HSEsol+SOC predicts that a (100)-oriented surface of strontium beryllium phosphide (Sr2BeP2) (space group Cmc21) (5.9-Å-thick slab) has a theoretical smallest valence-to-conduction band gap at the same k-point of 1.524 eV. mBEEF predicts that neutral antisite magnesium on the scandium sublattice in Mg-Sc-Hf compound MgSc2Hf (space group P4/mmm) (simulation box of 48 atoms) has a DOS near EF (about ±0.4 eV) of 0.936 states/eV per atom. r2SCAN predicts that a neutral Ru vacancy in Ru2O5 (space group C2/m) (28-atom cell) has a DOS near EF (about ±0.4 eV) of 0.512 states/eV per atom. vdW-DF3-opt1 predicts that a (101)-oriented surface of titanium telluride (Ti5Te4) (space group I4/m) (3.4-Å-thick slab) (remark: doubtful: it includes the strain energy of another functional's geometry) has a surface formation energy of 1.2 J m⁻². r2SCAN+SOC predicts that Ti3PdAl2 (space group Cmmm) has a DOS near EF (about ±0.4 eV) of 0.934 states/eV per atom. r2SCAN predicts that gallium incorporated on the indium sublattice in Ta-Nb-In compound TaNbIn (space group I4mm) (1/9 substitution) has a DOS near EF (about ±0.4 eV) of 0.748 states/eV per atom. WC predicts that Nb2CoAl3 (space group P63/mmc) has a DOS near EF (about ±0.4 eV) of 0.693 states/eV per atom. r2SCAN+D3(BJ)-ATM predicts that vanadium incorporated on the titanium sublattice in 1T-titanium diselenide (space group P-3m1) (1/9 substitution) has a DOS near EF (about ±0.4 eV) of 0.300 states/eV per atom, a spin polarization near the Fermi level of 34.83 %, a cell spin magnetic moment of 1.522 μ_B and a highest spin moment of any atom of 1.529 μ_B.